First-principles data

## CrFeCo2 in C2/m
GGA-PBEsol results
heat of formation: -0.01 eV atom⁻¹

## MnP-type PdSi in Pnma
PET-OMat-S (machine-learned potential) results
heat of formation: -0.53 eV atom⁻¹
measured: formation enthalpy -57.7 kJ/mol, or -0.299 eV/atom (298 K)